{"formula": "Cd3B2Ge3C2", "sg": "No. 187", "case": "at p = 1.5 GPa", "xc": "r2SCAN", "atomic volume [Å³/atom]": 15.4}
{"formula": "W2TaN3", "sg": "No. 155", "case": "(0001) plane strained biaxially by +1%", "xc": "MACE-MPA-0 (machine-learned potential)", "E_strained − E_unstrained [meV/atom]": 5.232, "average in-plane normal stress (+ tensile, − compressive) [GPa]": 7.880}